{"formula": "monoclinic calcium lanthanum copper telluride (CaLaCuTe3)", "sg": "P2_1/m", "case": "(110) surface plane, 7.7 Å thick", "xc": "r2SCAN+rVV10", "calculated energy gap [eV]": 1.44}
{"formula": "trigonal VWAl intermetallic", "sg": "P3m1", "case": "(11-20) surface plane, 8.7 Å thick", "xc": "vdW-DF-C09", "calculated energy gap [eV]": 0.00}
{"formula": "orthorhombic ordered In0.5Ga0.5As(010) slab", "sg": "Pmc2_1", "case": "7.2 Å thick", "xc": "DFT-HSE06", "calculated energy gap [eV]": 1.61, "experimental value": "In0.5Ga0.5As (alloy): band gap = 0.8 eV (polycrystal, 100 K, direct, n = 5e16 to 2.5e18 cm-3, photoconductivity)"}
{"formula": "monoclinic MnSe2O5(001) slab", "sg": "C2/c", "case": "5.1 Å thick", "xc": "HISS", "calculated energy gap [eV]": 4.98}
{"formula": "monoclinic barium lanthanum oxide (Ba3LaO4)", "sg": "C2/m", "case": "(010) surface plane, 5.7 Å thick", "xc": "vdW-DF-cx", "calculated energy gap [eV]": 0.00}
{"formula": "hexagonal NaGeP(11-20) slab", "sg": "P6_3mc", "case": "3.6 Å thick", "xc": "r2SCAN+rVV10", "calculated energy gap [eV]": 1.02}
{"formula": "NiCuAl3 intermetallic", "case": "(11-20) film, about 8 Å thick, with magnesium in place of the outermost aluminum", "xc": "DFT-r2SCAN", "calculated energy gap [eV]": 0.00}
{"formula": "Zr3AuN", "sg": "Pm-3m", "xc": "DFT-PBEsol", "calculated energy gap [eV]": 0.00}